Simulation summary

When CH3C(CH)(O)O on Ru(10-11) is calculated with rev-vdW-DF2, the nearest-neighbour C_ads–Ru_surf distance is 2.08 Å, the nearest-neighbour O_ads–Ru_surf distance is 2.08 Å, the C–H bond length in the adsorbate is 1.10 Å, the maximum C-C bond length within the adsorbate is 1.54 Å and the C–O bond length in the adsorbate is 1.44 Å.